{"formula": "Li2LuAlO4", "sg": "I-42m", "xc": "DFT-r2SCAN", "remark": "doubtful", "hole conductivity effective mass (directional harmonic mean) [m_0]": 2.379}
{"formula": "RbCoF₆", "sg": "R-3m, No. 166", "case": "lattice fixed to that of RbIrF₆", "xc": "r2SCAN+rVV10", "magnetization M [μ_B/atom]": 0.2}
{"formula": "MgZnS₂", "sg": "Pmmn, No. 59", "xc": "DFT-r2SCAN", "enthalpy of formation [eV per atom]": -1.2}
{"formula": "Ti₈PbGe₃", "sg": "Imm2, No. 44", "xc": "MACE-MPA-0 (machine-learned potential)", "enthalpy of formation [eV per atom]": -0.4}
{"formula": "Fe₆Sn₃SiGe₂", "sg": "Immm, No. 71", "xc": "DFT-r2SCAN", "enthalpy of formation [eV per atom]": 0.5}
{"formula": "La₅YAu₄Cd₂", "sg": "I4mm, No. 107", "xc": "MACE-MPA-0 (machine-learned potential)", "isotropic shear modulus μ (Hill approximation) [GPa]": 16.84, "Hill Young's modulus EH [GPa]": 46.00, "second-order elastic constant C11 [GPa]": 85.97, "second-order elastic constant C12 [GPa]": 38.35, "second-order elastic constant C13 [GPa]": 48.15, "second-order elastic constant C33 [GPa]": 72.22}
{"formula": "Nb₂Mn", "sg": "I4/mmm, No. 139", "xc": "DFT-HSE06", "elastic Debye temperature θD [K]": 458.7}
{"formula": "SrCuO₂", "sg": "Cmcm, No. 63", "xc": "DFT-r2SCAN", "magnetization M [μ_B/atom]": 0.2}
{"formula": "In₃GaP₂As₂", "sg": "Cm, No. 8", "xc": "SevenNet-l3i5 (machine-learned potential)", "enthalpy of formation [eV per atom]": -0.3}
{"formula": "CsHg4P2As", "sg": "P4/mmm", "xc": "SevenNet-0+D3(BJ) (machine-learned potential)", "remark": "without LO-TO splitting", "top zone-centre optical mode [cm^-1]": 221}
{"formula": "WPt₂In", "sg": "P4/mmm, No. 123", "xc": "DFT-PBEsol", "second-order elastic constant C33 [GPa]": 280.3, "second-order elastic constant C44 [GPa]": 30.64, "intraband plasma frequency ωp (isotropic average) [eV]": 5.558, "ħω_p,ab [eV]": 5.551, "ħω_p,c [eV]": 5.572, "ρ × λ (directional average) [10⁻¹⁶ Ω m²]": 10.84}
{"formula": "CdSe", "sg": "Fm-3m", "case": "-1.2% biaxial strain in the (110) plane", "xc": "PET-MAD-S 1.6 (machine-learned potential)", "remark": "without LO-TO splitting", "top zone-centre optical mode [cm^-1]": 116, "measured": "unstrained CdSe (wurtzite, P63mc): zone-centre TO phonon 166 cm⁻¹ (single crystal, A1)"}